clean Ru(0001) surface, reaction Ru(EtCp)2 → C14H17Ru* + H* (by C-H scission; Ru(EtCp)2 = bis(ethylcyclopentadienyl)ruthenium) at a full inhibitor layer of diethyl disulfide (bound by Et2S2 → 2 C2H5S*; 2.5 per nm²), 1.57 nm² periodic slab model | r2SCAN+rVV10 (remark: not checked against measurements; an unconfirmed saddle; the inhibitors move aside, over an unknown barrier) | ETS relative to the separated reactants: 0.40 eV | transition-state energy relative to the adsorbed state: 1.01 eV | ΔETS = ETS(with inhibitor) − ETS(without inhibitor), best site on each surface: 2.70 eV
gaseous GaCl2(StBu)⁺, doublet, cation of: (tert-butanethiolato)dichlorogallium | ωB97X-D3(BJ) | Hirshfeld atomic charge of Ga: 0.54 e | Hirshfeld charge per Cl atom: -0.09 e | Hirshfeld charge on the tert-butanethiolato ligand: 0.65 e | unpaired spin population on gallium from Hirshfeld analysis: 0.03 | Hirshfeld spin population on each Cl atom: 0.01 | Hirshfeld spin population on the tert-butanethiolato ligand: 0.95
the second transition state in the aqueous cleavage of the Si-O bond of Si(OH)3-OSiF3 (a cluster model of SiO2) by HF, 3 further explicit waters, etchant at 1 mol/L, associative path; at this point: Si-O breaks and H transfer | ωB97M-V/SMD//B3LYP-D4 | Si-O Wiberg bond order (bond to the leaving group): 0.20 | intrinsic atomic orbital (IAO) charge on the Si center: 1.96 e | partial charge on the leaving oxygen from intrinsic atomic orbital analysis: -1.03 e
Sc-doped layered hexagonal AlN (25% of cation sites, layers held flat), Al36Sc12N48 SQS supercell, one configuration, coherent with wurtzite (0001) at 0% biaxial strain | r2SCAN+rVV10 (remark: not checked against measurements) | energy above the wurtzite film: 282.2 meV per formula unit
fcc Cu Σ11 (113)[1-10] symmetric tilt grain boundary containing Bi solute, 1 solute atom per 0.85 nm² | RPBE (remark: the same calculation in r2SCAN missed its lab check) | minimum segregation energy over all sites, relative to a substitutional site in bulk Cu (negative if bound): -0.49 eV
freestanding (111)-oriented ZrO2 thin film 5 cation layers thick, cut from the ferroelectric orthorhombic Pca2_1 phase, clean slab at +3% equibiaxial strain, polar axis along [001] | r2SCAN+rVV10 (remark: not checked against measurements) | avg. cation Bader charge, cation layer no. 1 from positive polar face: 2.64 e | avg. cation Bader charge, cation layer no. 2 from positive polar face: 2.68 e | avg. cation Bader charge, cation layer no. 3 from positive polar face: 2.68 e | avg. cation Bader charge, cation layer no. 4 from positive polar face: 2.68 e | avg. cation Bader charge, cation layer no. 5 from positive polar face: 2.65 e
calcium- and tin-codoped wurtzite GaN, with 16.7% and 16.7% of cation sites occupied, respectively, relaxed lattice parameters and positions (zero stress), one Ga32Ca8Sn8N48 SQS, no configurational averaging | r2SCAN+rVV10 (remark: not checked against measurements) | open-circuit longitudinal sound velocity along the c axis: 6.88 km s⁻¹
aqueous complex formation ([Cd(H2O)7]^2+ + C2H3N3 = [Cd(C2H3N3)(H2O)5]^2+ + 2 H2O), ligand, in any protonation state: 1,2,4-triazole | r2SCAN-D4/SMD//B3LYP-D4 with 12 explicit outer waters (remark: the same calculation in ωB97M-V/SMD missed its lab check; the method's mean absolute error on like measurements is 1.9 log units) | log K for binding at 25 °C: 3.7
gas-phase reaction Pb(OiPr)2 → PbH(OiPr) + Me2CO | transition-state theory on ωB97M-V//PBE0-D3(BJ) (remark: not checked against measurements; the saddle lies below the separated products) | log10(k∞/s⁻¹) at 200 °C: 2.2 | log10(k∞/s⁻¹) at 300 °C: 4.2 | log10(k∞/s⁻¹) at 400 °C: 5.6
gas-phase dissociation HfCp2Me2 → HfCpMe2 + Cp | r2SCAN-D4//ωB97X-D3(BJ) (remark: not checked against measurements) | 0 K bond dissociation energy: 4.26 eV
gas-phase ion-pair formation e⁻ + Hguan → (CH3)2NC(NH)NCH(CH3)2⁻ + iPr⁺ + e⁻, parent molecule: N,N'-diisopropyl-N'',N''-dimethylguanidine | r2SCAN-D4//ωB97X-D3(BJ) (remark: not checked against measurements) | 0 K thermochemical limit for the reaction: 8.39 eV
gas-phase ion-pair formation e⁻ + MoCp(allyl)(CO)2 → Mo(allyl)(CO)2⁺ + Cp⁻ + e⁻ | PBE0-D3(BJ)//ωB97X-D3(BJ) (remark: not checked against measurements) | 0 K thermochemical limit for the reaction: 9.73 eV
B2H6/c-TaN(100), clean surface, distorted, molecularly adsorbed at 0.65 per nm² | RPBE (remark: the same calculation in r2SCAN+rVV10 missed its lab check; the thin slab distorts; the surface is metastable, as it has a lower form; at best metastable, as a reacted form is lower in r2SCAN+rVV10) | ΔE_ads (negative means binding): -0.02 eV
tungsten disilicide in I4/mmm, diffusion of interstitial B, B at the maximum of the energy profile for [001] diffusion, with 4 Si and 2 W as neighbors | r²SCAN | Bader charge on B: -1.53 e | V_Bader(B): 10.2 Å³
bare TiN(100), Si atom (in C4H12NSi; bonded to N and 2 C, and to Ti of the surface) of the adsorbed product of the step SiMe2(NMe2)2 → SiMe2(NMe2)* + NMe2*, coverage 0.86 per nm² | r2SCAN on r2SCAN+rVV10 geometries (remark: the product may have lower forms; the hole is probably overscreened in this small cell) | QTAIM charge of Si in the presence of the core hole, including the hole's charge: 1.24 e | adsorbate's uptake of Bader electrons in response to core ionisation (overstates the charge transfer): 0.65
amorphous mixed oxide of indium, gallium and zinc in the atomic proportions 2:1:2, Zn atom (neighbours O at 1.94, 2.06 and 2.12 Å; H at 1.54 Å; nearest metal Zn at 2.95 Å; 1.54 Å from the defect) at interstitial H (charge -1; as H on metal; nearest metals Zn at 1.5 Å, Zn at 1.9 Å, Zn at 2.3 Å, In at 2.7 Å and Zn at 3.3 Å) | r2SCAN ΔSCF (remark: not checked against measurements; a learned potential made the glass; usually not the lowest form at this charge; includes a lasting rearrangement of the glass; without the cell's charged background, about 0.2 eV higher per unit of positive charge) | zinc 2p core-level binding energy minus its mean value in the film without defects: 0.15 eV